First-principles data

Compound & Space group & Case & Method & Remark & Result \\
\hline
SrWF$_{6}$ & P312 & - & r2SCAN meta-GGA & - & volume 16.9 A^3/atom \\
Zr2ZnC & R-3m & - & PET-MAD-S 1.6 (machine-learned potential) & - & second-order elastic constant C$_{44}$ 67.05 GPa; isotropic Poisson ratio (VRH) 0.209; polycrystalline longitudinal sound velocity 5.475 km/s; S-wave velocity of the polycrystalline material 3.321 km/s; Debye temperature (elastic) 425.6 K \\
CoSn$_{2}$ & I4/mcm & -1.5% uniaxial strain parallel to [110] & HSE06 hybrid DFT & without LO-TO splitting & highest phonon wavenumber at q = 0 (without LO–TO splitting) 237 cm⁻¹ \\
Sc$_{3}$PdAg$_{2}$ & P4/mmm & - & DFT (PBEsol) & - & ρλ perpendicular to the c-axis 9.071 10⁻¹⁶ Ω m²; c-axis resistivity scaling figure of merit (ρ$_{0λ}$) 11.19 10⁻¹⁶ Ω m²; isotropic Poisson ratio (VRH) 0.354; polycrystalline longitudinal sound velocity 4.630 km/s; S-wave velocity of the polycrystalline material 2.199 km/s; Debye temperature (elastic) 277.5 K \\
Sc3AlN4 & Amm2 & - & r2SCAN meta-GGA & - & volume 13.8 A^3/atom \\
MgTiPd2 & Fm-3m & on the lattice of MgHfPd2 & rSCAN & - & DOS near E$_{F}$ (about ±0.2 eV) 0.831 states/eV per atom; average band velocity magnitude at E$_{F}$ 3.982 10⁵ m/s \\
KLi$_{2}$LaP$_{2}$ & P-3m1 & - & SCAN0 & - & calculated direct gap E$_{g}$,dir 2.911 eV \\
La$_{2}$PtAuZn$_{4}$ & Amm2 & - & HSE06 hybrid DFT & - & calculated band gap 0.00 eV \\
ordered Ba$_{0.5}$Sr$_{0.5}$WO$_{4}$ & I-4 & - & r2SCAN meta-GGA & - & volume 15.8 A^3/atom \\
Heusler Rh2CuSn & Fm-3m & - & HSEsol+SOC & - & calculated band gap 0.00 eV \\
half-Heusler NbFeSb & - & - & PET-MAD-S 1.6 (machine-learned potential) & - & volume 17.4 A^3/atom \\
ordered MgS$_{0.5}$Te$_{0.5}$ & P3m1 & - & HSE06 hybrid DFT & - & calculated band gap 2.37 eV \\